Simulation summary

formula & space group & system & functional & remark & result \\
\hline
C$_8$H$_6$F$_4$ & #2 & - & r2SCAN+D4 & - & formation enthalpy -0.56 eV per atom \\
Hf$_2$S$_8$TaV & #156 & same cell size and shape as Hf$_2$TaZrS$_8$ & rVV10 & doubtful & N(E) within ~0.4 eV of E$_F$ 0.417 states/eV per atom \\